At the HSE06@PBE level, Bi1 Li1 O6 Te1 (Imma, orthorhombic) shows a calculated Eg of 1.68 eV.